Computed values

## SiC [P63mc, No. 186], Al substituting for Si at the 30° Si-core basal Shockley partial, 4H polytype, Burgers vector 1/3⟨1-100⟩, line along ⟨11-20⟩, glide plane (0001), core structure: glide set, with its core atoms paired along the line, one defect per 12.3 Å of line
dielectric-dependent r2SCAN hybrid on r2SCAN geometries results
remark: the same calculation in r2SCAN missed its lab check in Si
binding energy to the dislocation in charge state -1 (positive = attractive): 0.37 eV

## an isolated pair of neutral Nb and Xe atoms, lowest electronic state found, head-on collision, by centre-of-mass energy
scalar-relativistic LDA results
remark: not checked against measurements
distance of closest approach at 1000 eV: 0.709 Å
distance of closest approach at 3000 eV: 0.507 Å

## Al2O3/Si(001), O atom (bonded to 1 Si at 1.66 Å and 2 Al at 1.93 to 1.97 Å; 0.9 Å into the amorphous Al2O3 from the interface) in a stack
hybrid DFT (HSE06) results
remark: one small model of the interface
IAO partial charge on O in the ground state: -0.86 e

## polar orthorhombic (Pca21) HfO2 with Y on 12.5% of the cation sites and compensating vacancies on 3.12% of the O sites, with the dopants filling adjacent cation planes in turn, normal to the polar phase's a axis, stress-free, Hf28Y4O62 cell, uniform polarization reversal with the polar and spacer layers swapping roles
DFT (LDA) results
remark: not checked against measurements
polarization switching barrier: 60.7 meV per formula unit
relative energy of the reversed state (initial state = 0, dopants not redistributed): 43.4 meV per formula unit
half of the polarisation reversal 2P_s along the c-axis: 46.4 μC/cm²

## the reaction Ir(EtCp)(chd)* → Ir(cyclo[C(CHCH3)CHCHCHCH])(chd)* + H* on Ir(111) precovered with 5.0 O per nm², 1.61 nm² cell, chd: 1,3-cyclohexadiene
harmonic transition-state theory on optB88-vdW//rev-vdW-DF2 results
remark: the same calculation in rev-vdW-DF2 missed its lab check on clean surfaces' barriers; any barrier to entering the layer is left out; may be too fast, as any rise to the separated fragments isn't counted
log10 of the reactive uptake coefficient at 300 °C, excluding site blocking by the layer: 0.0

## gaseous (SiF3)2O, name: hexafluorodisiloxane
binary-encounter-Bethe (BEB) theory on Hartree-Fock orbitals with an ωB97M-V threshold results
remark: not checked against measurements
electron-impact ionisation rate coefficient for Maxwellian electrons at kT = 2 eV: 9e-18 m³/s
electron-impact ionisation rate coefficient for Maxwellian electrons at kT = 3 eV: 2e-16 m³/s
electron-impact ionisation rate coefficient for Maxwellian electrons at kT = 5 eV: 3.2e-15 m³/s
electron-impact ionisation rate coefficient for Maxwellian electrons at kT = 10 eV: 3.3e-14 m³/s

## gaseous SbCl2(OMe), name: dichloro(methoxo)antimony
ωB97M-V//ωB97X-D3(BJ) results
remark: not checked against measurements
vertical ionisation energy (VIE): 10.57 eV
adiabatic IP: 9.83 eV
adiabatic electron affinity EA_ad: 1.48 eV
VDE (anion): 3.30 eV

## amorphous form of Ga2O3, O atom (bonded to 3 Ga at 1.82 to 1.92 Å), undefected host, quenched structure no. 1
DFT (r2SCAN) results
remark: such values missed their lab check; a learned potential made the glass
¹⁷O quadrupole coupling constant (C_Q): 5.40 MHz
asymmetry ηQ of the quadrupole coupling tensor: 0.63

## low quartz (SiO2), interstitial Ir atom, spin magnetic moments of 1 and 2 μB in charge states +2 and +1, respectively, metastable in charge state +1
DD-r2SCAN results
E(1+/2+) - E_VBM: 4.10 eV
E_CBM - E(1+/2+): 6.48 eV

## Sb_Ir in IrSi(011) (Si-terminated, site depth 0.6 Å), b < a < c setting, Sb relaxes off-site
rev-vdW-DF2 results
remark: this method missed its lab check on pure metals; metastable, as the impurity lies lower away from the site
substitutional impurity formation energy (μ_Sb set by gaseous SbH3 minus 3/2 H2, μ_Ir by bulk solid Ir): -1.17 eV

## wurtzite Al0.75Sc0.25N containing 16.7 at.% gallium relative to total cations, (0001) layer biaxially strained by -3%, one Al28Sc12Ga8N48 quasirandom cell, no configurational averaging
DFT (r2SCAN) results
remark: not checked against measurements
a lattice parameter: 3.134 Å
lattice parameter c: 5.199 Å

## sapphire (Al2O3), Li on the Al site, charge state -2, free-carrier scattering neglected, defect concentration 1 × 10²⁰ cm⁻³, directionally averaged
HSE06 (partly with r2SCAN force constants) + T-matrix and Boltzmann transport results
remark: the same calculation in r2SCAN missed its lab check on dopants that give free carriers; the defect's scattering is probably a little low
lattice thermal conductivity κL at 200 K: 61.0 W/(m K)
lattice thermal conductivity κL at 400 K: 23.7 W/(m K)
lattice thermal conductivity κL at 600 K: 15.4 W/(m K)

## cassiterite (SnO2), vacancy–H defect pair (Va_O–H_i), C2v-symmetric defect, net charge +1
HSE06 at r2SCAN's lattice results
remark: the H fills the vacancy
⟨d(H–Sn)⟩ over 3 Sn neighbors of the defect H: 2.151 Å

## thermal ALD of molybdenum films on Mo(321) from MoCl5, with H2 as the second reactant, doses: 10 Pa for 2 s then 100 Pa for 10 s, with 5 s purges
a mean-field microkinetic model on optB88-vdW//rev-vdW-DF2 (worse than guessing on published processes) results
remark: this model missed its lab check; depends on steps whose barriers are unknown; every site acts as a step edge in the model; no growth of Mo, with solid MoCl2 favoured; that may be false, as this functional puts deposition too far uphill
net Mo atom uptake per ALD cycle at 100 °C: 0.00 atoms/nm²
net Mo atom uptake per ALD cycle at 200 °C: 0.00 atoms/nm²
net Mo atom uptake per ALD cycle at 300 °C: -0.010 atoms/nm²

## clean Si(001)-2×1, reaction SiHCl3(g) → SiCl3* + H* (dissociative adsorption; SiCl3 goes to the Ge atom and H to the Si atom) at neighbouring atoms of two dimers in one row (bare Si and bare Ge), 2.36 nm² cell
HSE06-D3(BJ)//r2SCAN+rVV10 results
remark: not checked against measurements; the path was followed in a higher electronic state
energy of reaction, from isolated reactants to product: -2.16 eV

## amorphous HfO2 with 6.7 OH/nm², HfI4 adsorbed on a full inhibitor layer of bis(dimethylamino)dimethylsilane (bound by SiMe2(NMe2)2 + H* → SiC4H12N* + C2H7N; 1.7 per nm²), 1.19 nm² periodic slab model
r2SCAN+rVV10 results
remark: not checked against measurements; one patch of a glass that a learned potential made
adsorption energy of the intact molecule, negative when bound: -0.61 eV

## amorphous form of InGaZnO4, O atom (bonded to 2 Ga and 1 Zn; 3.07 Å from the defect) at an O vacancy (charge +2; the missing O was bonded to 2 In and 2 Zn; nearest metals Zn at 2.2 Å, In at 2.4 Å, In at 2.4 Å, Ga at 3.0 Å and Zn at 3.5 Å)
DFT (r2SCAN) results
remark: not checked against measurements; a learned potential made the glass; includes a lasting rearrangement of the glass; without the cell's charged background, about 0.2 eV higher per unit of positive charge; with the core hole its sign may differ
O 1s binding energy shift in the initial-state approximation, relative to the O mean in the pristine film: 0.92 eV
initial-state O 1s core-level binding energy shift relative to the same atom in the defect-free structure: 0.24 eV

## bare (100)-oriented TiN surface, ordered monolayer of the carboxylic acid C13H26O2 (R-COOH → RCOO* + ½ H2, R = dodecyl), 3.2 molecules/nm², 2 per cell
rev-vdW-DF2 results
number of gauche defects in the chains: 0 per cell
average number of bonds between adsorbate and surface, Nb: 2 per molecule
average adsorbate–substrate bond length d(O–Ti): 2.09 Å

## gas-phase reaction Ca(dmamp)2 → Ca(dmamp) + dmamp, dmamp: 1-dimethylamino-2-methyl-2-propoxo
a collision-limit estimate on r2SCAN-D4//PBE0-D3(BJ) results
remark: not checked against measurements
upper limit of log10 k∞ (k∞ in s⁻¹) at 200 °C: -25.0
upper limit of log10 k∞ (k∞ in s⁻¹) at 300 °C: -17.0
upper limit of log10 k∞ (k∞ in s⁻¹) at 400 °C: -11.3

## antipolar orthorhombic (Pbca) HfO2 doped with 6.25 cat.% Al, charge-compensated by oxygen vacancies on 1.56% of the O sites, εxx = εyy = 0% referred to the polar phase's (001) plane, this phase's own lowest-energy orientation, one SQS realization, Hf30Al2O63
DFT (LDA) results
remark: not checked against measurements
calculated energy band gap (counting any defect levels): 3.72 eV

## amorphous In-Ga-Zn-O (In:Ga:Zn = 1:3:2), Zn atom (bonded to 4 O at 1.95 to 2.08 Å), undefected host, quenched structure no. 3
LAK on r2SCAN geometries results
remark: such values missed their lab check; a learned potential made the glass
⁶⁷Zn C_Q: 8.7 MHz

## single interstitial Ru atom in a-La2O3, charge state q = 0, lowest-energy site per supercell, averaged over supercells
DFT (r2SCAN) results
remark: this method missed its lab check; a learned potential made the glass
dNN of Ru: 2.01 Å

## TiP2 [Pnma, No. 62], r²SCAN geometry, b < a < c setting
LAK + Boltzmann transport with a constant mean free path results
remark: the same calculation in r2SCAN missed its lab check; so anisotropic that a polycrystal's value can lie far from the mean
Hall carrier density at 295 K from the absolute value of the average Hall coefficient: 0.503 ×10²² cm⁻³
μH(295 K) per nm of mean free path: 2.98 cm² V⁻¹ s⁻¹

## an adlayer of atomic Al on Co(0001), 0.85 nm² cell
rev-vdW-DF2 results
remark: lies above a mixture of thinner and denser layers in rev-vdW-DF2
work function for an areal density of 4.7 adsorbates per nm²: 4.59 eV
mean atoms-in-molecules (Bader) net charge per adsorbate at 4.7 per square nanometre: 0.72 e
work function for an areal density of 7.1 adsorbates per nm²: 4.56 eV
mean atoms-in-molecules (Bader) net charge per adsorbate at 7.1 per square nanometre: 0.67 e
work function for an areal density of 16.5 adsorbates per nm²: 4.40 eV

## amorphous form of In2O3, O atom (bonded to 4 In; 3.36 Å from the defect) at interstitial H (charge -1; as a hydroxyl; nearest metals In at 2.2 Å, In at 2.4 Å, In at 2.5 Å, In at 3.0 Å and In at 3.4 Å)
DFT (r2SCAN) results
remark: not checked against measurements; a learned potential made the glass; it may ionize in a larger cell; metals trap two of the electrons, and in HSE06 such forms are almost never as stable as charge +1; without the cell's charged background, about 0.2 eV higher per unit of positive charge; with the core hole its sign may differ
O 1s binding energy shift in the initial-state approximation, relative to the O mean in the pristine film: -0.11 eV
initial-state O 1s core-level binding energy shift relative to the same atom in the defect-free structure: 0.10 eV

## reaction ring-C6* → chain-C6* on Al/Rh-terminated RhAl(110), chain-C6: a chain of bare carbon atoms, ring-C6: a ring of bare carbon atoms
rev-vdW-DF2 results
remark: not checked against measurements
reaction energy relative to isolated adsorbed species, without coadsorbate interactions: -1.38 eV

## gas-phase reaction Ti(CH3)2Cp2 → Ti(CH2)Cp2 + CH4
RPBE//PBE0-D3(BJ) results
remark: not checked against measurements
ΔHr(T = 298 K): 41.4 kJ/mol

## HfO2 with tungsten on 6.25% of its cation sites and charge-compensating vacancies on 3.12% of its cation sites, in the polar orthorhombic Pca2_1 phase, stress-free, single Hf29W2O64 special quasirandom structure, collective polarization reversal through the Pbcm intermediate with oxygen crossing the cation planes
DFT (LDA) results
remark: not checked against measurements
polarization switching barrier: 151.9 meV per formula unit
relative energy of the reversed state (initial state = 0, dopants not redistributed): 2.9 meV per formula unit
half of the polarisation reversal 2P_s along the c-axis: 67.3 μC/cm²

## gaseous BH, name: boron monohydride
B2GP-PLYP-D3(BJ)//ωB97X-D3(BJ) results
remark: not checked against measurements
E(neutral) − E(anion) with both at the neutral equilibrium geometry: 0.13 eV

## the reaction Ti(CH3CH(CH3)O)2* + H* → Ti(CH3CH(CH3)O)* + CH3CH(CH3)OH* on Al-terminated Al3Ti(110)
RPBE//rev-vdW-DF2 results
remark: this method puts whole depositions too far uphill
reaction energy relative to isolated adsorbed species, without coadsorbate interactions: 0.99 eV

## gas-phase dissociation SiMe(OEt)3 → SiMe(OEt)2 + OEt
ωB97M-V//ωB97X-D3(BJ) results
remark: not checked against measurements; a structure keeps a stray imaginary mode
bond dissociation energy at 0 K: 5.27 eV

## copper on Al sites in the Al3Sc(111) / Ti-terminated TiN(111) coincidence interface, substitutional on Al (3.6 Å from the interface plane, one solute per 0.87 nm²), 1:4 commensurate cells, misorientation 0°, TiN strains -3.4% and -3.4%
DFT (r2SCAN) results
remark: not checked against measurements; an idealized interface, with no sites tried inside the TiN
solute binding energy relative to a substitutional site in bulk Al3Sc, negative if bound: 0.21 eV